Computed values

optB86b-vdW predicts that Ta₂PSe₂ [P3̄m1, No. 164] has a formation enthalpy of -0.73 eV atom⁻¹.

r²SCAN predicts that molybdenum iron boride [P4/mbm, No. 127] has a formation enthalpy of -0.45 eV atom⁻¹.

r²SCAN predicts that the Ca-Mg-In compound CaMgIn₆ [P4/mmm, No. 123] has a formation enthalpy of -0.24 eV atom⁻¹.

r²SCAN predicts that palladium tin phosphide (Pd₅SnP) [P4/mmm, No. 123] has a formation enthalpy of -0.55 eV atom⁻¹.

r²SCAN+rVV10 predicts that ordered PbBr₀.₅Cl₁.₅ [P2₁/m, No. 11] has a formation enthalpy of -1.37 eV atom⁻¹.

r²SCAN+rVV10 gives thallium strontium chloride (Tl₃SrCl₅) [Cm, No. 8] a formation enthalpy of -1.73 eV atom⁻¹.

r²SCAN+rVV10 gives lanthanum gold germanide (LaAuGe) [P6₃mc, No. 186] a formation enthalpy of -0.97 eV atom⁻¹.

r²SCAN gives mercury tantalum oxide (Hg₂Ta₂O₇) [Imma, No. 74] a formation enthalpy of -2.12 eV atom⁻¹.

r²SCAN predicts that LaRuGeH [P4/nmm, No. 129] has a formation enthalpy of -0.76 eV atom⁻¹.

r²SCAN+rVV10 predicts that Li2LaAsI2 [I4/mmm] has a formation enthalpy of -1.44 eV atom⁻¹.

r²SCAN+rVV10 gives lithium aluminum chloride (Li₃AlCl₆) [R3, No. 146] a formation enthalpy of -2.00 eV atom⁻¹.

r²SCAN+rVV10 predicts that zinc indium gallium selenide (ZnInGaSe₄) [I4̄, No. 82] has a formation enthalpy of -0.75 eV atom⁻¹.

r²SCAN predicts that Ba2AsH [P-3m1] has a formation enthalpy of -0.95 eV atom⁻¹.

r²SCAN predicts that Pb₃P₄O₁₃ [P1̄, No. 2] has a formation enthalpy of -2.16 eV atom⁻¹.

r²SCAN gives MgBC [P6₃/mmc, No. 194] a formation enthalpy of 0.01 eV atom⁻¹.

r²SCAN+rVV10 gives CsRbPd2Te4 [R-3m] a formation enthalpy of -0.55 eV atom⁻¹.